| Compound | Symmetry | System | Method | Remark | Result |
|---|---|---|---|---|---|
| NbS3Te3Zr2 | P3m1, no. 156 | - | SOGGA | doubtful: it includes the strain energy of another functional's geometry | formation energy -1.01 eV per atom |
| VAu | P4/mmm | +1.5% uniaxial strain along [001] | PBEsol+SOC | - | computed band gap 0.00 eV |
| CaO8Rb2Se2 | R-3m, no. 166 | under biaxial strain of -0.75% in the (0001) plane | vdW-DF-C09 | doubtful | hole mass (harmonic mean over directions) 6.364 m_e |
| Ge3Sn4 | P-3m1 | - | TM | doubtful: the average over energy may be far from the value at the Fermi level itself, and can even change the other way | density of states within about 0.2 eV of the Fermi level 0.504 states/eV per atom |